Computed values

We ran r2SCAN+rVV10 on HNEt2 adsorbed on bare Ir(111) (undissociated, 0.98 molecules/nm²) and found that its slab deformation energy is 0.11 eV, its E_def(adsorbate) is 0.18 eV, its interaction energy of the deformed adsorbate and surface is -2.06 eV and its Ec^nl contribution to E_ads is -0.57 eV.
When the gas-phase dissociation Hf(CH2Ph)Cl3⁺ (rearranged) → Hf(CH2Ph)Cl2 + Cl⁺ is calculated with ωB97M-V//ωB97X-D3(BJ) (remark: not checked against measurements), the reaction energy for dissociation at 0 K is 10.51 eV.
We ran r2SCAN+rVV10 with PBEsol's Born charges and ε∞ on rutile TiO₂ ((111) film strained to take up 50% of its lattice mismatch with IrO₂, single-domain C2/m phase, ideal rutile frame with a ≤ b, at 0 K and constant strain) (remark: this method missed its lab check; its symmetry isn't settled; undoped rutile TiO2 comes out much too soft) and found that its out-of-plane εr between E = −1 and +1 MV/cm is 291, its induced polarization along the film normal at E = 1 MV/cm is 25.68 μC cm⁻² and its dielectric energy storage density under a field of 1 MV/cm perpendicular to the film is 12.58 J/cm³.
When the gas-phase dissociative ionization e⁻ + SiH2(OEt)2 → SiH2(OEt)⁺ + OEt + 2 e⁻ is calculated with CCSD(T)//ωB97X-D3(BJ) (remark: not checked against measurements; a structure keeps a stray imaginary mode), the thermochemical threshold Eth(0 K) is 11.97 eV.
We ran HSE06 on r2SCAN geometries on an O atom (bonded to 1 Ga and 3 Zn; 2.86 Å from the defect) at interstitial H (charge -1; as H on metal; nearest metals Zn at 1.6 Å, Zn at 1.7 Å, Zn at 2.9 Å, Ga at 3.0 Å and Zn at 3.2 Å) in gallium zinc oxide (amorphous, 1 Ga per 2 Zn) (remark: such values missed their lab check; a learned potential made the glass; usually not the lowest form at this charge) and found that its ¹⁷O quadrupolar coupling constant C_Q is -1.96 MHz.
We ran HSE06 on interstitial Zn in Cu2O (Pn-3m) and found that its nearest-neighbour distance dNN of Zn (neighbour: O), charge +1 is 2.29 Å and its nearest-neighbour distance dNN of Zn (neighbour: Cu), charge 0 is 2.41 Å.
When the reaction O-H* + HfCp(NMe2)3 → O-Hf(C5H5)(NMe2)2* + HNMe2 (HfCp(NMe2)3 = (cyclopentadienyl)tris(dimethylamido)hafnium) on methylated a-SiO₂ (SiOCH model) with 2.8 Si-CH₃ and 1.4 OH per nm² (1.45 nm² supercell) is calculated with rev-vdW-DF2//r2SCAN+rVV10 (remark: r2SCAN+rVV10 missed its lab check on barriers; one patch of a glass that a learned potential made; the slab may have a lower form), the ETS − EIS, with the adsorbed state as initial state (IS) is 0.12 eV and the TS energy relative to separated reactants is -0.80 eV.
We ran harmonic transition-state theory on optB88-vdW//rev-vdW-DF2 on the decomposition of adsorbed Al(Me-amd)I2 into adsorbed Al(Me-amd)I and one iodine adatom on the Al/Co-terminated (110) surface of CoAl (Me-amd: N,N'-dimethylacetamidinate) (remark: the same calculation in rev-vdW-DF2 missed its lab check on barriers; a bond is so stretched that an adsorbate may be little more than its pieces) and found that its log10(k_rev/s⁻¹) at 300 °C, per site at unit coverages is 9.0.
We ran RPBE//rev-vdW-DF2 on SiHI₃* → SiI₃* + H* on C49 TiSi₂(021) (Si-terminated, a < c < b setting) (remark: not checked against measurements; the surface itself rearranges; an adsorbate has partly split) and found that its reaction energy for separately adsorbed reactants and products is -0.64 eV.
When the reaction Ru(EtCp)2* → Ru(cyclo[C(CHCH3)CHCHCHCH])(EtCp)* + H* on Ru(0001) precovered with 5.0 O per nm² (surface cell area 1.59 nm²) is calculated with harmonic transition-state theory on rev-vdW-DF2 (remark: this method missed its lab check on clean surfaces' barriers; the barrier may be too high, as the path starts above the reactants' lowest state; may be too fast, as any rise to the separated fragments isn't counted), the log10(k1/s⁻¹), forward step, T = 200 °C is 6.7, the log10(k1/s⁻¹), forward step, T = 300 °C is 7.8 and the log10(k1/s⁻¹), forward step, T = 400 °C is 8.5.
We ran PBEsol (partly with r2SCAN force constants) + T-matrix and Boltzmann transport on a Feᵢ center in 4H-SiC (4H, charge q = 0, 2S = 2, isotropic average) (remark: the same calculation in r2SCAN missed its lab check; leaves out scattering by the defect's spin or reorientation; from a small supercell, whose images affect the defect strongly; rough, as its distortion may be an artifact of one k-point) and found that its lattice heat conductivity for 1 × 10¹⁷ defects per cubic centimetre at 300 K is 423 W m-1 K-1, its lattice thermal conductivity at 300 K for a defect concentration of 1 × 10¹⁸ cm⁻³ is 406 W m-1 K-1, its kL (300 K, defect conc. 1e19 cm⁻³) is 310 W m-1 K-1 and its phononic thermal conductivity at 300 K with 1 × 10²⁰ defects per cubic centimeter is 151 W m-1 K-1.
When an O atom (bonded to 4 Zn; 3.17 Å from the defect) at an O vacancy holding two H (charge +2; as one H on metal and a hydroxyl; the missing O was bonded to 1 Ga and 2 Zn; nearest metals Ga at 1.8 Å, Zn at 1.9 Å, Zn at 2.9 Å, Ga at 3.3 Å and Zn at 3.4 Å) in amorphous 1:1:4 indium-gallium-zinc oxide is calculated with LAK on r2SCAN geometries (remark: such values missed their lab check; a learned potential made the glass), the ¹⁷O quadrupolar coupling constant C_Q is -1.99 MHz.